Simulation summary

Within SevenNet-0 (machine-learned potential), TiVO4 [I-4m2] (Pmn2₁ symmetry before optimization) is found to have an energy relative to the Pmc21 phase of -4.69 meV/atom.

CdZnO2 [R-3m] was studied in LAK (remark: doubtful: it includes the strain energy of another functional's geometry), where its energy relative to the Pmc21 phase equals 96.27 meV/atom.

Cd2SeTe [P3m1] was studied in DFT (PBE), where its energy relative to the Pmc21 phase equals 6.50 meV/atom.

Within SCAN, wurtzite SiGe is found to have an energy relative to the Pmc21 phase of 24.21 meV/atom.

CuAu-ordered GaAlAs2 was studied in DFT (PBE) (remark: doubtful: it includes the strain energy of another functional's geometry), where its energy relative to the Pmc21 phase equals -9.20 meV/atom.